First-principles data

We ran r²SCAN+rVV10 on amorphous Hf₂₀.₅Sc₁₈.₉O₄₃N₁₇.₆ (remark: a learned potential made the glass) and found that its mean Born effective charge of hafnium is 4.83 e, its mean Born effective charge of nitrogen is -3.20 e, its mean Born effective charge of oxygen is -2.63 e and its mean Born effective charge of scandium is 3.76 e.

We ran r²SCAN+rVV10 on amorphous germanium-silicon-selenium (34 at.% Ge, 23 at.% Si and 43 at.% Se) (remark: a learned potential made the glass) and found that its mean Born effective charge of germanium is 1.05 e, its mean Born effective charge of selenium is -1.61 e and its mean Born effective charge of silicon is 1.49 e.

We ran r²SCAN+rVV10 on amorphous B₀.₃₈₉C₀.₂₈₄N₀.₃₂₆:H (5 at.% H, 2.925 g/cc) (remark: a learned potential made the glass; the glass is under strong stress) and found that its mean Born effective charge of boron is 1.97 e, its mean Born effective charge of carbon is -0.33 e, its mean Born effective charge of hydrogen is 0.27 e and its mean Born effective charge of nitrogen is -2.13 e.

We ran r²SCAN+rVV10 on amorphous Si₁₈.₂B₉.₅Al₈.₇O₆₃.₆ (remark: a learned potential made the glass) and found that its mean Born effective charge of aluminum is 2.72 e, its mean Born effective charge of boron is 2.17 e, its mean Born effective charge of oxygen is -1.61 e and its mean Born effective charge of silicon is 3.21 e.

We ran r²SCAN+rVV10 on amorphous Ta/W-doped Nb₂O₅ (13 cation % Ta and 11 cation % W) (remark: a learned potential made the glass; the cells have voids) and found that its mean Born effective charge of niobium is 6.15 e, its mean Born effective charge of oxygen is -2.39 e, its mean Born effective charge of tantalum is 6.55 e and its mean Born effective charge of tungsten is 5.64 e.

We ran r²SCAN+rVV10 on amorphous Ta₁₆.₈La₅.₅Nb₄.₉Hf₃.₄O₆₉.₄ (remark: a learned potential made the glass) and found that its mean Born effective charge of hafnium is 5.26 e, its mean Born effective charge of lanthanum is 4.57 e, its mean Born effective charge of niobium is 5.60 e, its mean Born effective charge of oxygen is -2.45 e and its mean Born effective charge of tantalum is 5.85 e.

When amorphous As27In15S58 is calculated with r²SCAN+rVV10 (remark: a learned potential made the glass), the mean Born effective charge of arsenic is 1.87 e, the mean Born effective charge of indium is 3.22 e and the mean Born effective charge of sulfur is -1.71 e.

We ran r²SCAN+rVV10 on amorphous germanium-silicon-tellurium (10 at.% Ge, 37 at.% Si and 53 at.% Te) (remark: a learned potential made the glass) and found that its mean Born effective charge of germanium is 1.64 e, its mean Born effective charge of silicon is 1.26 e and its mean Born effective charge of tellurium is -1.18 e.

When amorphous Al₂₀.₂Zr₈.₂K₇B₅.₈O₅₈.₈ is calculated with r²SCAN+rVV10 (remark: a learned potential made the glass), the mean Born effective charge of aluminum is 2.67 e, the mean Born effective charge of boron is 2.16 e, the mean Born effective charge of potassium is 1.23 e, the mean Born effective charge of oxygen is -1.89 e and the mean Born effective charge of zirconium is 4.35 e.

We ran r²SCAN+rVV10 on amorphous germanium-antimony-selenium-sulfur (20 at.% Ge, 22 at.% Sb, 43 at.% Se and 15 at.% S) (remark: a learned potential made the glass) and found that its mean Born effective charge of germanium is 2.42 e, its mean Born effective charge of sulfur is -2.04 e, its mean Born effective charge of antimony is 2.64 e and its mean Born effective charge of selenium is -1.75 e.

When amorphous In55Zn39Ga6 oxide is calculated with r²SCAN+rVV10 (remark: a learned potential made the glass), the mean Born effective charge of gallium is 2.80 e, the mean Born effective charge of indium is 3.20 e, the mean Born effective charge of oxygen is -2.11 e and the mean Born effective charge of zinc is 2.13 e.

When amorphous Si₁₈.₆La₁₀.₅Hf₆O₆₄.₉ is calculated with r²SCAN+rVV10 (remark: a learned potential made the glass), the mean Born effective charge of hafnium is 4.55 e, the mean Born effective charge of lanthanum is 4.01 e, the mean Born effective charge of oxygen is -2.00 e and the mean Born effective charge of silicon is 3.26 e.

When amorphous Si36Al32Ti25P7 oxide is calculated with r²SCAN+rVV10 (remark: a learned potential made the glass), the mean Born effective charge of aluminum is 2.90 e, the mean Born effective charge of oxygen is -1.85 e, the mean Born effective charge of phosphorus is 4.03 e, the mean Born effective charge of silicon is 3.45 e and the mean Born effective charge of titanium is 4.12 e.

We ran r²SCAN+rVV10 on amorphous Si56Zr24Al20 oxynitride with 50% N (remark: a learned potential made the glass) and found that its mean Born effective charge of aluminum is 2.89 e, its mean Born effective charge of nitrogen is -2.52 e, its mean Born effective charge of oxygen is -2.13 e, its mean Born effective charge of silicon is 3.33 e and its mean Born effective charge of zirconium is 4.56 e.

We ran r²SCAN+rVV10 on amorphous BaTiO₃ (remark: a learned potential made the glass) and found that its mean Born effective charge of barium is 2.79 e, its mean Born effective charge of oxygen is -2.22 e and its mean Born effective charge of titanium is 3.90 e.

We ran r²SCAN+rVV10 on amorphous Si₂₅.₇B₁₁.₄Y₂.₄O₃₇.₅N₂₃ (remark: a learned potential made the glass) and found that its mean Born effective charge of boron is 2.08 e, its mean Born effective charge of nitrogen is -2.11 e, its mean Born effective charge of oxygen is -1.79 e, its mean Born effective charge of silicon is 3.25 e and its mean Born effective charge of yttrium is 3.58 e.

When amorphous germanium-selenium-sulfur (26 at.% Ge, 61 at.% Se and 13 at.% S) is calculated with r²SCAN+rVV10 (remark: a learned potential made the glass), the mean Born effective charge of germanium is 2.40 e, the mean Born effective charge of sulfur is -1.35 e and the mean Born effective charge of selenium is -0.74 e.

We ran r²SCAN+rVV10 on amorphous Zr₂₂.₉Ta₈.₉O₆₈.₂ (remark: a learned potential made the glass) and found that its mean Born effective charge of oxygen is -2.56 e, its mean Born effective charge of tantalum is 6.10 e and its mean Born effective charge of zirconium is 5.24 e.

When amorphous Si₂₁.₇La₁₀.₇B₃.₂O₆₄.₃ is calculated with r²SCAN+rVV10 (remark: a learned potential made the glass), the mean Born effective charge of boron is 2.29 e, the mean Born effective charge of lanthanum is 3.93 e, the mean Born effective charge of oxygen is -1.87 e and the mean Born effective charge of silicon is 3.28 e.

When amorphous Ge₂₄.₇Ga₆.₁Ta₃O₆₆.₂ is calculated with r²SCAN+rVV10 (remark: a learned potential made the glass), the mean Born effective charge of gallium is 2.85 e, the mean Born effective charge of germanium is 3.37 e, the mean Born effective charge of oxygen is -1.76 e and the mean Born effective charge of tantalum is 5.17 e.

We ran r²SCAN+rVV10 on amorphous Zr58Hf42 oxide (remark: a learned potential made the glass) and found that its mean Born effective charge of hafnium is 5.11 e, its mean Born effective charge of oxygen is -2.56 e and its mean Born effective charge of zirconium is 5.15 e.

We ran r²SCAN+rVV10 on amorphous Al₂₁.₈Si₁₅.₂O₆₃ (remark: a learned potential made the glass) and found that its mean Born effective charge of aluminum is 2.72 e, its mean Born effective charge of oxygen is -1.70 e and its mean Born effective charge of silicon is 3.15 e.

We ran r²SCAN+rVV10 on amorphous Hf62Ta22Si16 oxide (remark: a learned potential made the glass) and found that its mean Born effective charge of hafnium is 5.02 e, its mean Born effective charge of oxygen is -2.35 e, its mean Born effective charge of silicon is 3.67 e and its mean Born effective charge of tantalum is 5.84 e.

When amorphous Al₂₅P₁₀.₇O₆₄.₃ is calculated with r²SCAN+rVV10 (remark: a learned potential made the glass), the mean Born effective charge of aluminum is 2.82 e, the mean Born effective charge of oxygen is -1.68 e and the mean Born effective charge of phosphorus is 3.50 e.